At the r²SCAN+rVV10 level, H2S adsorbed on fluorinated monoclinic HfO2(-111), with 18.3 F per nm² (coverage 0.76 per nm², intact) (remark: the surface is metastable, as it has a lower form; a bond of the surface opens) shows a closest bonding distance of adsorbate S to surface Hf of 2.94 Å and a largest S-H bond length change upon adsorption of 0.006 Å.

According to transition-state theory on HSE06-D3(BJ)//r²SCAN+rVV10, the reaction N-[C4H8O]* + Mo(NtBu)2(NMe2)2 → N-Mo(NtBu)2(NMe2)* + [C4H8O]NMe2* (Mo(NtBu)2(NMe2)2 = bis(tert-butylimido)bis(dimethylamido)molybdenum) at a full inhibitor layer of butanal (bound by butanal → C4H8O*; 0.9 per nm²) on amorphous Si3N4, surface groups: 4.3 NH2/nm² + 4.3 NH/nm² (surface cell area 1.16 nm², p = 10 Pa) (remark: not checked against measurements; crowded by its periodic images; from a constrained structure, not a true saddle; its edge-sharing tetrahedra may be unusually reactive; one patch of a glass that a learned potential made; the slab has a lower form; with estimated vibrations) has a base-10 logarithm of the unimolecular rate constant from the adsorbed state in s⁻¹ at 250 °C of -42.0.

At the PBE0-D3(BJ)//ωB97X-D3(BJ) level, the electron-induced dipolar dissociation of gaseous SbO2F into F⁻ and SbO2⁺ (remark: not checked against measurements; a ground state's spin is unsure) shows a minimum energy thermochemically required for the reaction at 0 K of 10.27 eV.

According to r²SCAN-D4//ωB97X-D3(BJ), gaseous ZnEt(iBu) (name: ethyl(isobutyl)zinc) (remark: not checked against measurements) has a first adiabatic ionization energy of 7.70 eV.

According to r²SCAN, elemental tantalum (Ta) [Im-3m, No. 229] (pure shear stress on the (110) plane in the [1-10] direction) has an effective elastic constant of the slowest sound wave at shear strain γ = 9.6% of 24.6 GPa.

At the HSE level, a pair made of hafnium at the indium position and a zinc monovacancy (Hf(In)–V(Zn)) in indium gallium zinc oxide (InGaZnO4) [P2/m, No. 10] (ordered cation distribution, stable (not metastable) configuration for each charge state) (remark: not checked against measurements) shows a relaxation volume for q = -1, EF at the VBM of -2.2 Å3, a V_rel (q = -1, EF = CBM) of -5.9 Å3, a biaxial strain coefficient of the formation energy ((001) plane, tensile strain positive) in charge state -1, Fermi energy at the valence-band maximum of -93 meV/% and a strain derivative of the defect formation energy under uniaxial tension along [100], charge state -1, Fermi level at the VBM of -48 meV/%.

At the r²SCAN ΔSCF level, an O atom (neighbours Ga at 1.82 Å (which has 4 O), Zn at 1.89 Å (3 O), In at 2.11 Å (6 O)) in amorphous In-Ga-Zn oxide (In:Ga:Zn = 1:1:2) (defect-free, quenched sample 4) (remark: not checked against measurements; a learned potential made the glass) shows an O 1s chemical shift in binding energy, referenced to the average of all O sites in the defect-free film of -0.18 eV.

According to r²SCAN-D4//ωB97X-D3(BJ), the gas-phase dissociative electron attachment e⁻ + RuI(CO)3 → RuI(CO)2⁻ + CO (remark: not checked against measurements) has a minimum energy thermochemically required for the reaction at 0 K of -1.33 eV.

According to GGA-PBEsol, the band of the rock of CH3 bonded to N (the 2nd highest in wavenumber of 3 such; 3 modes per cell) at the reacting site before the step O-H* + O-Hf(C5H5)(NMe2)2* → (O)2Hf(C5H5)(NMe2)* + HNMe2 (earlier: HfCp(NMe2)3 binds at O-H and loses NMe2 as HNMe2) on OH-terminated amorphous SiO2 (4.1 OH nm⁻²) (cell area 1.5 nm²) (remark: not checked against measurements; one small patch, and a learned potential made the glass) has an integrated IR absorption intensity per cell, polarised along the surface normal of 13 km/mol.

At the CCSD(T)//ωB97X-D3(BJ) level, gaseous H2S2 (name: disulfane) (remark: not checked against measurements) shows a VDE of the anion of 2.04 eV.

At the LAK + Boltzmann transport with a constant relaxation time level, A15 SnTa3 (r2SCAN-relaxed structure) (remark: the same calculation in r2SCAN missed its lab check on Hall coefficients for a constant mean free path) shows a 295 K ordinary Hall coeff. (low field, − for electrons, + for holes) of 4.70 ×10⁻¹⁰ m³/C.

According to LAK on r²SCAN geometries, an O atom (bonded to 2 Ga and 1 Zn; 3.43 Å from the defect) at an O vacancy holding one H (charge +1; as H on metal; the missing O was bonded to 3 Ga; nearest metals Ga at 1.8 Å, Ga at 2.3 Å, Ga at 2.8 Å, Ga at 3.0 Å and Ga at 3.1 Å) in non-crystalline In–Ga–Zn oxide with [In]:[Ga]:[Zn] = 1:4:1 (remark: such values missed their lab check; a learned potential made the glass) has a ¹⁷O quadrupole coupling C_Q (eQV_zz/h) of 4.86 MHz.

At the rev-vdW-DF2 level, SiH2I2 adsorbed on Ru/Si-terminated CsCl-type RuSi(110) (remark: this method missed its lab check on binding energies) shows a ΔG_ads (harmonic approximation, 200 °C, 10 Pa) of -0.61 eV, a ΔG_ads (harmonic approximation, 300 °C, 10 Pa) of -0.34 eV and a ΔG_ads (harmonic approximation, 400 °C, 10 Pa) of -0.08 eV.

At the HSE06 ΔSCF on r²SCAN+rVV10 geometries level, a C atom (bonded to O and 2 C; one of 4 alike) of gaseous bis(acetylacetonato)nickel (Ni(acac)2) (isolated, in vacuum) (remark: its lab check passed, but lacked some of these elements) shows a C 1s core ionization energy (vacuum-level reference, calibrated using one measured peak) of 292.26 eV and a carbon 1s core-electron binding energy shift (ΔCEBE) from C bonded to 4 H in gaseous CH4 of 1.42 eV.

At the LAK on r²SCAN geometries level, the nearest metal to an H on metal at interstitial H (charge -1) in non-crystalline In–Ga–Zn oxide with [In]:[Ga]:[Zn] = 3:1:2 (remark: such values missed their lab check, which had only other elements; a learned potential made the glass; some sites include a lasting rearrangement of the glass; most sites probably have a lower form) shows a ¹¹⁵In C_Q magnitude (mean of 8 In sites) of 354 MHz, a lowest absolute value of C_Q(¹¹⁵In) across 8 sites occupied by indium of 204 MHz, a maximum magnitude of the ¹¹⁵In quadrupolar coupling constant C_Q over 8 In sites of 571 MHz, a 1σ dispersion in the magnitude of C_Q (e²qQ/h) for ¹¹⁵In over 8 indium sites of 127 MHz, a size of the quadrupole coupling C_Q of ¹¹⁵In (mean over the 3 sites where it's bonded to 4 O and 1 H) of 343 MHz and a size of the quadrupole coupling C_Q of ¹¹⁵In (mean over the 5 sites where it's bonded to 5 O and 1 H) of 360 MHz.

According to LAK on r²SCAN geometries, an In atom (bonded to 6 O; 3.07 Å from the defect) at interstitial H (charge -1; as a hydroxyl; nearest metals Zn at 2.4 Å, Zn at 2.5 Å, Ga at 2.5 Å, Zn at 2.8 Å and In at 3.1 Å) in non-crystalline In–Ga–Zn oxide with [In]:[Ga]:[Zn] = 1:3:2 (remark: such values missed their lab check, which had only other elements; a learned potential made the glass; metals trap two of the electrons, and in HSE06 such forms are almost never as stable as charge +1; includes a lasting rearrangement of the glass) has a ¹¹⁵In NQCC (C_Q) of 106 MHz.

According to HSE06 on r²SCAN geometries, an H atom (neighbours Ga at 1.73 Å (which has 4 O), In at 2.24 Å (5 O), In at 2.34 Å (5 O); nearest O at 2.59 and 2.67 Å) at an O vacancy holding two H (charge +2; as one H on metal and a hydroxyl; the missing O was bonded to 3 In and 1 Ga; nearest metals Ga at 1.8 Å, In at 2.3 Å, In at 2.3 Å, In at 2.3 Å and In at 3.5 Å) in non-crystalline In–Ga–Zn oxide with [In]:[Ga]:[Zn] = 5:1:3 (remark: such values missed their lab check, which had only other elements; a learned potential made the glass) has a ²H C_Q of 0.048 MHz and a η (EFG) of 0.21.

At the RPBE//rev-vdW-DF2 level, the reaction HCOOH* → HCO* + OH* on Ru(10-15) precovered with 0.6 cymene per nm² (1.69 nm² cell, cymene: p-cymene) (remark: an adsorbed state may be short-lived; the search may have missed a lower arrangement of the layer) shows an Ea from the adsorbed reactant of 0.53 eV.

At the LAK + a wind-force scattering model level, the hop of a single Ga impurity into an adjacent W vacancy in wolfram (W) [Im-3m, No. 229] (migration path of 2.74 Å, initial-to-final site vector (0.5, 0.5, 0.5) in crystal coordinates) (remark: the same calculation in r2SCAN missed its lab check; the calculated sign isn't robust; its sign is often wrong in transition metals) shows a K (= Z*w·ρ, j ∥ jump direction, negative along the electron flow) of 10 uOhm cm.

According to HSE06-D3//r²SCAN+rVV10, SiH2I2 precursor or reactant on a fluorinated α-Al2O3(0001) surface with 15.3 bridging fluorine atoms per nm² (adsorbed as the whole molecule, 0.73 per square nanometre) (remark: not checked against measurements) has an adsorption energy, defined as E(adsorbate/surface) − E(surface) − E(free adsorbate) of -0.54 eV.

At the r²SCAN level, the single Shockley stacking fault (1SSF) (3,1) on the (0001) plane of carborundum (SiC) [P63mc, No. 186] (polytype 4H, Zhdanov indices towards the silicon face, free hole carrier density 10×10²⁰ cm^-3) shows an expansion normal to the fault plane of 0.00 Å.

According to r²SCAN, an unsupported nanowire of diameter 0.61 nm with its axis along [100], made of niobium monophosphide (NbP) [I41md, No. 109] (modeled as a periodic Nb3P3 cell of 6 atoms) (remark: this method missed its lab check on elements' work functions) has a work function Φ of 4.19 eV.

At the r²SCAN level, nitrogen incorporated in place of oxygen in an amorphous oxide of In, Ga and Zn in the atomic ratio 2:2:1 (O site, pre-defect bonds 1.82/1.86 Å to Ga and 1.95 Å to Zn, EF = EC, vs. ½N2 and ½O2) (remark: a learned potential made the glass; not checked against measurements, and a related check on crystals missed; one site in one model) shows a defect formation energy E^f[X^q] for q = +1 of 5.29 eV and a defect formation energy E^f[X^q] for q = -1 of 4.56 eV.

According to r²SCAN+rVV10, Ga-substituted wurtzite Al0.75Sc0.25N (16.7% cation-site substitution) ((0001) film, equibiaxial strain 0%, one SQS realization, cell contents Al28Sc12Ga8N48) has a Bader charge of Al (average) of 2.50 e, a Bader charge of Ga (average) of 1.65 e, a Bader charge of Sc (average) of 1.89 e and a Bader charge of N (average) of -2.20 e.